With PBE, we obtain for Bi_Pb (next to 1 Se and 5 Te) in Pb3SnSeTe3 in P4/mmm, No. 123 (1 in 12) (remark: doubtful) a substitution energy of 0.6 eV.
Calculations on InGaAl2O6 in R3 with SevenNet-0 (machine-learned potential) yield a volume of 10 Å^3/atom.
Calculations on ordered W0.5Mo0.5Si2 in P4/mmm, No. 123 with PBE yield a ΔHf of -0.4 eV atom⁻¹.
With PET-OMAD-S (machine-learned potential), we obtain for Ag5CuSn2 in Pm, No. 6 a ΔHf of 0.0 eV atom⁻¹.
With PBEsol, we obtain for ZrN (10-10) in P63/mmc, No. 194 (8.2 Å film) a nearest-neighbor distance averaged over all atoms of 2.223 Å, a slab thickness between the outermost nuclei of 6.864 Å and a min. internuclear distance of 2.188 Å.
Calculations on a (100) film of LaCuAl3 (about 8 Å thick) with PBEsol yield a lattice parameter a of 4.253 Å, a lattice parameter b of 10.62 Å, a nearest-neighbor distance averaged over all atoms of 2.600 Å and a distance between the outermost atomic planes of 6.660 Å.
Calculations on HfTiCl8 in P2 with r2SCAN+rVV10 (remark: doubtful) yield an electron band mass of 4.85 m₀.
With PW91, we obtain for WC-type MoN in P-6m2 a DOS within ~0.2 eV of EF of 0.561 states/eV per atom and a ⟨vF⟩ of 6.115 10⁵ m/s.